First-principles data

Crystal  Symmetry  System  Method  Remark  Result
triclinic In₄Al₃P₄As₃  P1, No. 1  point defect P_Al× (next to 4 P), 28-atom cell  DFT-HSE06  -  average outward movement of the atoms coordinating the defect site 0.037 Å; largest atomic shift in the host crystal 0.425 Å
tetragonal Ba-Sc-Al compound BaSc₄Al₅  P4/mmm, No. 123  (1 1 0) facet, 9.8 Å film  DFT-PBEsol  -  electronic DOS in a window of about ±0.2 eV centered on the Fermi energy 0.699 states/eV per atom
tetragonal CaNiPN  P4/nmm, No. 129  (1 0 0) facet, 5.4 Å film  DFT-HSE06  -  electron work function 3.17 eV
NaGeP  P63mc  (11-20) surface, 9.0 Å film  DFT-HSE06  -  computed electronic band gap 0.83 eV
trigonal Ga₄Al₄Te₃Se₅  P3m1, No. 156  point defect Vac_Te× (site 2 of 3), 48-atom cell  DFT (LDA)  -  computed HOMO-LUMO energy gap ΔE_HL 0.139 eV
La2PdAl2  C2/m  Ga substituting for Al (4-fold site), 1 in 12  DFT-HSE06  -  energy of substitution -0.20 eV
SrTiN2  -  (100) film, about 10 Å thick, with Ge for the outermost Ti  DFT-HSE06  -  E_vac − E_VBM 4.40 eV
Zr5Sn3C  P63/mcm  neutral Zr vacancy (17-fold site), 36-atom cell, from the pure elements  DFT-r2SCAN  -  energy of formation 4.14 eV
monoclinic rubidium iridium oxide Rb₄IrO₄  C2/m, No. 12  -  DFT-r2SCAN  -  maximum site-projected spin moment 1.361 Bohr magnetons
Hf2Ni12P7  P-6  Ti substituting for Hf (15-fold site), 1 in 4  PET-OMat-S (machine-learned potential)  -  energy of substitution 0.50 eV
cubic La-Y-Ag-Zn compound LaYAgZn  F4̄3m, No. 216  (1 1 0) facet, 12.9 Å film  r2SCAN+SOC  doubtful: it includes the strain energy of another functional's geometry  surface formation energy 0.94 J m-2
monoclinic Mn-Fe-Pt-Ni compound Mn₂Fe₃PtNi₂  Pm, No. 6  point defect Fe_Pt×, 32-atom cell, from the pure elements  DFT-r2SCAN  -  energy of formation 1.26 eV